SevenNet-0 (machine-learned potential) predicts that Hf2Ti3N4 [P-3m1, no. 164] has a volume of 11.5 Å³ per atom.
PET-OMAD-S (machine-learned potential) gives Sc3Ag2Ir [P-3m1, no. 164] a volume of 18.0 Å³ per atom.
HISS+SOC gives BaSr2Cd2O5 [C2/m, no. 12] a volume of 15.9 Å³ per atom.
r2SCAN meta-GGA predicts that Sn3Ge5 [Pmm2, no. 25] has a volume of 27.3 Å³ per atom.
DFT (PBEsol) predicts that Sc6CoIr3Sn2 [I4mm, no. 107] has a volume of 18.0 Å³ per atom.
DFT (PBEsol) gives Zn2SnSiAs4 [I-42m, no. 121] (pressure: 1 GPa) a volume of 22.7 Å³ per atom.
DFT (PBEsol) predicts that InAuZrCl6 [P3m1, no. 156] has a volume of 33.0 Å³ per atom.
DFT (PBEsol) gives Ti3WPt2 [P4/mmm, no. 123] a volume of 15.4 Å³ per atom.